First-principles data

We ran DFT-r2SCAN on Ba₂RbS₅Sb (I4/mcm) and found that its formation energy per atom is -1.42 eV/atom.

We ran DFT-r2SCAN on F₆GaLi₃ (R3) and found that its formation energy per atom is -3.09 eV/atom.

We ran DFT-r2SCAN on Al₄Mo (Im3̄m) and found that its formation energy per atom is -0.05 eV/atom.

We ran DFT-r2SCAN on MgO₃Th (Pnma) and found that its formation energy per atom is -3.58 eV/atom.

We ran r²SCAN+rVV10 on Sc4BCl6 (Pbam) and found that its formation energy per atom is -2.09 eV/atom.

We ran r²SCAN+rVV10 on AgCs₂F₆Ga (R3̄m) and found that its formation energy per atom is -2.73 eV/atom.

We ran DFT-r2SCAN on MgO₆Ta₂ (P4₂/mnm) and found that its formation energy per atom is -3.13 eV/atom.

We ran DFT-r2SCAN on Be₂CuRu (P4/mmm) and found that its formation energy per atom is -0.19 eV/atom.